Si0.5Ge0.5(100)-(2×1), with one Cl on each dimer atom, Ru atom (in O3Ru; bonded to 3 O, and to Ge of the surface) of reacted RuO4 (split into O2Ru (on Ge and Si), O (on Ge and Si) and O (on Si)), coverage 0.82 per nm²; r2SCAN+rVV10 (remark: one random arrangement of the alloy; other products may be lower); shortest Ru-O bond distance 1.63 Å; largest bonded Ru–O distance 2.22 Å; length of the Ru-Ge bond to the substrate 2.43 Å; height z (z = 0 at the top heavy atom of the adsorbate-free surface) -0.5 Å